Calculated properties

r²SCAN+U run on sodium hexachlorotitanate(III) (P21/c) finished: elastic stiffness constant C46 = -2.2 GPa
r²SCAN+rVV10 run on H2BOF3 (P21/c) finished: elastic stiffness constant C44 = 15.9 GPa, elastic stiffness constant C55 = 19.6 GPa, elastic stiffness constant C66 = 17.9 GPa, elastic stiffness constant C15 = 7.4 GPa, elastic stiffness constant C25 = -1.5 GPa, elastic stiffness constant C35 = 6.7 GPa
r2SCAN run on ErMoO4F (P21/c) finished: elastic stiffness constant C11 = 160 GPa, elastic stiffness constant C12 = 70.2 GPa, elastic stiffness constant C13 = 66.2 GPa, elastic stiffness constant C22 = 153 GPa, elastic stiffness constant C23 = 64.2 GPa, elastic stiffness constant C33 = 167 GPa
r²SCAN+rVV10 run on C22H32N4O4 (P-1) finished: elastic stiffness constant C24 = 10.1 GPa, elastic stiffness constant C25 = -1.8 GPa, elastic stiffness constant C26 = -4.8 GPa, elastic stiffness constant C34 = 1.0 GPa, elastic stiffness constant C35 = -0.6 GPa, elastic stiffness constant C36 = -1.6 GPa